Computed values

At the transition-state theory on RPBE//r2SCAN+rVV10 level, the etch step SF6(g) → 2 F (each on 1 Al) + SF4 (on 1 Ni), where the SF4 is held only through its F, with no bond from its S to the surface (SF6 breaking its S-F bond) on bare NiAl(110) (0.92 nm² cell) (remark: not checked against measurements; a structure isn't fully relaxed) shows a log10 of the reaction rate per free site (s⁻¹) from the gas at 1 Torr and 25 °C of -3.4, a log10 of the reaction rate per free site (s⁻¹) from the gas at 1 Torr and 250 °C of -0.3 and a log10 of the reaction rate per free site (s⁻¹) from the gas at 1 Torr and 600 °C of 1.6.